First-principles data

Compound & Symmetry & System & Functional & Remark & Result \\
\hline
Hf2Re3Al & P63/mmc & (0001) surface & DFT (r2SCAN) & on (0001), O next to Hf, H to Al and Hf & r²SCAN barrier height ΔE‡ for dissociating adsorbed H$_{2}$O 0.32 eV; r²SCAN transition state energy for dissociative chemisorption of H$_{2}$O -0.9 eV; dissociative chemisorption energy of H$_{2}$O with fragments on neighbouring sites at the r²SCAN level -2.51 eV \\
TiW$_{2}$Au & P4$_{2}$/mmc, No. 131 & (001) face & DFT (r2SCAN) & on (001), next to Ti & r²SCAN barrier height ΔE‡ for dissociating adsorbed H$_{2}$O 0.35 eV; r²SCAN transition state energy for dissociative chemisorption of H$_{2}$O -0.74 eV \\
Zr$_{4}$Pb$_{3}$C$_{2}$ & P3m1, No. 156 & (0001) face & DFT (r2SCAN) & on the first side of (0001), next to Pb & r²SCAN barrier height ΔE‡ for dissociating adsorbed H$_{2}$O 1.45 eV; E$_{a}$(H$_{2}$O(g) dissociative adsorption, r2SCAN) 1.35 eV; dissociative chemisorption energy of H$_{2}$O with fragments on neighbouring sites at the r²SCAN level 0.99 eV; r²SCAN transition state energy for dissociative chemisorption of H$_{2}$O 1.35 eV \\
Hf$_{11}$N$_{12}$ & R$\bar{3}$m, No. 166 & (0001) face & DFT (r2SCAN) & on (0001), O nearest to Hf, H to N & r²SCAN barrier height ΔE‡ for dissociating adsorbed H$_{2}$O 0.12 eV; r²SCAN transition state energy for dissociative chemisorption of H$_{2}$O -0.25 eV \\
Zr$_{5}$Al$_{3}$C & P6$_{3}$/mcm, No. 193 & (10$\bar{1}$0) face & DFT (r2SCAN) & on (10−10), next to Zr & r²SCAN barrier height ΔE‡ for dissociating adsorbed H$_{2}$O 0.30 eV; r²SCAN transition state energy for dissociative chemisorption of H$_{2}$O -0.64 eV \\
Na$_{2}$PdPtCuAg & P$\bar{1}$, No. 2 & (100) face & DFT (r2SCAN) & on (100), O next to Ag and Na, H to Pt & r²SCAN barrier height ΔE‡ for dissociating adsorbed H$_{2}$O 0.48 eV; r²SCAN transition state energy for dissociative chemisorption of H$_{2}$O -0.17 eV \\
LiPt2Cu3 & Pmmm & (113) surface & DFT (r2SCAN) & on (113), O next to Cu and Li, H to Pt & r²SCAN barrier height ΔE‡ for dissociating adsorbed H$_{2}$O 0.54 eV; r²SCAN transition state energy for dissociative chemisorption of H$_{2}$O -0.09 eV; dissociative chemisorption energy of H$_{2}$O with fragments on neighbouring sites at the r²SCAN level -1.45 eV \\
Nb$_{4}$Rh$_{17}$Te$_{4}$ & Cm, No. 8 & (100) face & DFT (r2SCAN) & on the Rh side of (100), next to Rh & r²SCAN barrier height ΔE‡ for dissociating adsorbed H$_{2}$O 1.04 eV; E$_{a}$(H$_{2}$O(g) dissociative adsorption, r2SCAN) 0.75 eV; dissociative chemisorption energy of H$_{2}$O with fragments on neighbouring sites at the r²SCAN level 0.43 eV; r²SCAN transition state energy for dissociative chemisorption of H$_{2}$O 0.75 eV \\
HfTiPbN & P$\bar{6}$m2, No. 187 & (0001) face & DFT (r2SCAN) & on the Hf side of (0001), nearest to Hf & r²SCAN barrier height ΔE‡ for dissociating adsorbed H$_{2}$O 0.19 eV; r²SCAN transition state energy for dissociative chemisorption of H$_{2}$O -0.69 eV \\
ScTi3N4 & Cmmm & (201) surface & DFT (r2SCAN) & on (201), O next to Sc, H to N and Sc & r²SCAN barrier height ΔE‡ for dissociating adsorbed H$_{2}$O 0.21 eV; r²SCAN transition state energy for dissociative chemisorption of H$_{2}$O -0.49 eV \\
Au3Ti6N4 & P3m1 & (0001) surface & DFT (r2SCAN) & on the second side of (0001), next to Au & r²SCAN barrier height ΔE‡ for dissociating adsorbed H$_{2}$O 1.74 eV; E$_{a}$(H$_{2}$O(g) dissociative adsorption, r2SCAN) 1.50 eV; r²SCAN transition state energy for dissociative chemisorption of H$_{2}$O 1.50 eV \\
Ni$_{2}$In$_{3}$ & P$\bar{3}$m1, No. 164 & (11$\bar{2}$0) face & DFT (r2SCAN) & on (11−20), O next to In, H to Ni & r²SCAN barrier height ΔE‡ for dissociating adsorbed H$_{2}$O 0.84 eV; E$_{a}$(H$_{2}$O(g) dissociative adsorption, r2SCAN) 0.54 eV; dissociative chemisorption energy of H$_{2}$O with fragments on neighbouring sites at the r²SCAN level -0.37 eV; r²SCAN transition state energy for dissociative chemisorption of H$_{2}$O 0.54 eV \\
Cu$_{3}$Ga$_{4}$Se$_{8}$ & I$\bar{4}$m2, No. 119 & (001) face & DFT (r2SCAN) & on the first side of (001), O next to Cu, H to Se & r²SCAN barrier height ΔE‡ for dissociating adsorbed H$_{2}$O 1.33 eV; E$_{a}$(H$_{2}$O(g) dissociative adsorption, r2SCAN) 0.76 eV; dissociative chemisorption energy of H$_{2}$O with fragments on neighbouring sites at the r²SCAN level 0.59 eV; r²SCAN transition state energy for dissociative chemisorption of H$_{2}$O 0.76 eV \\
L12-ordered CoPd$_{3}$ & - & (111) face & DFT (r2SCAN) & on (111), nearest to Co and Pd & r²SCAN barrier height ΔE‡ for dissociating adsorbed H$_{2}$O 0.88 eV; E$_{a}$(H$_{2}$O(g) dissociative adsorption, r2SCAN) 0.31 eV; dissociative chemisorption energy of H$_{2}$O with fragments on neighbouring sites at the r²SCAN level -0.44 eV; r²SCAN transition state energy for dissociative chemisorption of H$_{2}$O 0.31 eV \\
Ca$_{2}$BiRu$_{2}$O$_{7}$ & Cmc2$_{1}$, No. 36 & (100) face & DFT (r2SCAN) & on the O side of (100), O next to Ru, H to O and Ru & r²SCAN barrier height ΔE‡ for dissociating adsorbed H$_{2}$O 0.36 eV; r²SCAN transition state energy for dissociative chemisorption of H$_{2}$O -0.58 eV \\
Co2MnN3 & Imm2 & (010) surface & DFT (r2SCAN) & on (010), O next to Co, H to N & r²SCAN barrier height ΔE‡ for dissociating adsorbed H$_{2}$O 0.31 eV; r²SCAN transition state energy for dissociative chemisorption of H$_{2}$O -0.64 eV; dissociative chemisorption energy of H$_{2}$O with fragments on neighbouring sites at the r²SCAN level -0.83 eV \\
Na$_{3}$SrBi$_{4}$OSe$_{7}$ & P1, No. 1 & (010) face & DFT (r2SCAN) & on the second side of (010), O next to Na, H to O & r²SCAN barrier height ΔE‡ for dissociating adsorbed H$_{2}$O 0.12 eV; dissociative chemisorption energy of H$_{2}$O with fragments on neighbouring sites at the r²SCAN level -0.60 eV \\
MoNi$_{20}$Zn$_{2}$B$_{6}$ & Imm2, No. 44 & (011) face & DFT (r2SCAN) & on the second side of (011), next to Ni & r²SCAN barrier height ΔE‡ for dissociating adsorbed H$_{2}$O 0.70 eV; E$_{a}$(H$_{2}$O(g) dissociative adsorption, r2SCAN) 0.07 eV; dissociative chemisorption energy of H$_{2}$O with fragments on neighbouring sites at the r²SCAN level -1.39 eV; r²SCAN transition state energy for dissociative chemisorption of H$_{2}$O 0.07 eV \\
SrCa$_{2}$Ru$_{2}$O$_{7}$ & Cmc2$_{1}$, No. 36 & (100) face & DFT (r2SCAN) & on (100), O next to Ca, H to Ca and O & r²SCAN barrier height ΔE‡ for dissociating adsorbed H$_{2}$O 0.07 eV; r²SCAN transition state energy for dissociative chemisorption of H$_{2}$O -1.00 eV \\
Hf$_{3}$AlN & Cmcm, No. 63 & (130) face & DFT (r2SCAN) & on (130), next to Hf & r²SCAN barrier height ΔE‡ for dissociating adsorbed H$_{2}$O 0.33 eV; dissociative chemisorption energy of H$_{2}$O with fragments on neighbouring sites at the r²SCAN level -2.89 eV; r²SCAN transition state energy for dissociative chemisorption of H$_{2}$O -0.7 eV \\
Mg$_{4}$Ir$_{7}$Ge$_{6}$ & Im$\bar{3}$m, No. 229 & (111) face & DFT (r2SCAN) & on (111), nearest to Ir and Mg & r²SCAN barrier height ΔE‡ for dissociating adsorbed H$_{2}$O 0.58 eV; r²SCAN transition state energy for dissociative chemisorption of H$_{2}$O -0.22 eV \\
Nb$_{3}$Co$_{2}$Au$_{3}$ & P4/mmm, No. 123 & (001) face & DFT (r2SCAN) & on the second side of (001), next to Au & r²SCAN barrier height ΔE‡ for dissociating adsorbed H$_{2}$O 1.51 eV; E$_{a}$(H$_{2}$O(g) dissociative adsorption, r2SCAN) 1.26 eV; dissociative chemisorption energy of H$_{2}$O with fragments on neighbouring sites at the r²SCAN level 0.70 eV; r²SCAN transition state energy for dissociative chemisorption of H$_{2}$O 1.26 eV \\
HfNbC$_{2}$ & P4/nmm, No. 129 & (001) face & DFT (r2SCAN) & on (001), O next to Nb, H to C and Nb & r²SCAN barrier height ΔE‡ for dissociating adsorbed H$_{2}$O 0.59 eV; r²SCAN transition state energy for dissociative chemisorption of H$_{2}$O -0.01 eV \\
Hf$_{3}$SnC$_{2}$ & P6$_{3}$/mmc, No. 194 & (0001) face & DFT (r2SCAN) & on the Hf side of (0001), next to Hf & r²SCAN barrier height ΔE‡ for dissociating adsorbed H$_{2}$O 0.19 eV; r²SCAN transition state energy for dissociative chemisorption of H$_{2}$O -0.64 eV; dissociative chemisorption energy of H$_{2}$O with fragments on neighbouring sites at the r²SCAN level -4.58 eV \\
Ni16Pt16Ge6Si24BAs & P1 & (001) surface & DFT (r2SCAN) & on the Ge3B side of (001), O next to B, H to Pt & r²SCAN barrier height ΔE‡ for dissociating adsorbed H$_{2}$O 0.36 eV; r²SCAN transition state energy for dissociative chemisorption of H$_{2}$O -0.26 eV; dissociative chemisorption energy of H$_{2}$O with fragments on neighbouring sites at the r²SCAN level -1.17 eV \\
Cu7Ga8Se16 & P-4 & (100) surface & DFT (r2SCAN) & on the first side of (100), O next to Ga, H to Se & r²SCAN barrier height ΔE‡ for dissociating adsorbed H$_{2}$O 0.77 eV; r²SCAN transition state energy for dissociative chemisorption of H$_{2}$O -0.12 eV; dissociative chemisorption energy of H$_{2}$O with fragments on neighbouring sites at the r²SCAN level -0.18 eV \\
CuBe$_{3}$ & R3m, No. 160 & (0001) face & DFT (r2SCAN) & on the first side of (0001), next to Be & r²SCAN barrier height ΔE‡ for dissociating adsorbed H$_{2}$O 0.41 eV; r²SCAN transition state energy for dissociative chemisorption of H$_{2}$O -0.25 eV; dissociative chemisorption energy of H$_{2}$O with fragments on neighbouring sites at the r²SCAN level -2.93 eV \\
LiMgMnIn12Al2As16 & Fmm2 & (111) surface & DFT (r2SCAN) & on the MgIn2AlAs4 side of (111), O next to Al, H to As & r²SCAN barrier height ΔE‡ for dissociating adsorbed H$_{2}$O 0.60 eV; r²SCAN transition state energy for dissociative chemisorption of H$_{2}$O -0.55 eV; dissociative chemisorption energy of H$_{2}$O with fragments on neighbouring sites at the r²SCAN level -1.28 eV \\
NiPd4Pt8Al & R-3m & (0001) surface & DFT (r2SCAN) & on (0001), next to Pd & r²SCAN barrier height ΔE‡ for dissociating adsorbed H$_{2}$O 1.13 eV; E$_{a}$(H$_{2}$O(g) dissociative adsorption, r2SCAN) 0.75 eV; dissociative chemisorption energy of H$_{2}$O with fragments on neighbouring sites at the r²SCAN level 0.23 eV; r²SCAN transition state energy for dissociative chemisorption of H$_{2}$O 0.75 eV \\
B19 WIr & Pmma & (100) surface & DFT (r2SCAN) & on (100), O next to W, H to Ir and W & r²SCAN barrier height ΔE‡ for dissociating adsorbed H$_{2}$O 0.45 eV; r²SCAN transition state energy for dissociative chemisorption of H$_{2}$O -0.24 eV; dissociative chemisorption energy of H$_{2}$O with fragments on neighbouring sites at the r²SCAN level -1.65 eV \\
CaCoPt$_{4}$AuSn & Pmmn, No. 59 & (001) face & DFT (r2SCAN) & on (001), O next to Ca, H to Ca and Pt & r²SCAN barrier height ΔE‡ for dissociating adsorbed H$_{2}$O 0.41 eV; r²SCAN transition state energy for dissociative chemisorption of H$_{2}$O -0.37 eV \\
Li2LaOs2O7 & Cmc21 & (100) surface & DFT (r2SCAN) & on (100), O next to Li, H to O & r²SCAN barrier height ΔE‡ for dissociating adsorbed H$_{2}$O 0.41 eV; r²SCAN transition state energy for dissociative chemisorption of H$_{2}$O -0.68 eV; dissociative chemisorption energy of H$_{2}$O with fragments on neighbouring sites at the r²SCAN level -0.67 eV \\